CrNiRh (space group Amm2) by r2SCAN => crystal density 9.51 g/cm^3, signed distance to the hull of all other phases (positive above) 41 meV atom⁻¹, cohesive energy per atom 4.59 eV atom⁻¹, DOS at EF 0.86 per eV per atom
HgSe4Tl2 (space group Cmc2_1, #36) by r2SCAN => crystal density 7.21 g/cm^3, signed distance to the hull of all other phases (positive above) 36 meV atom⁻¹, cohesive energy per atom 2.36 eV atom⁻¹
IMnNaO6 (space group P312, #149) by r2SCAN => crystal density 4.47 g/cm^3, signed distance to the hull of all other phases (positive above) -17 meV atom⁻¹, cohesive energy per atom 3.73 eV atom⁻¹
Co2NbSi2V (space group Pmn2_1, #31) by PBEsol => crystal density 7.11 g/cm^3, DOS at EF 0.36 per eV per atom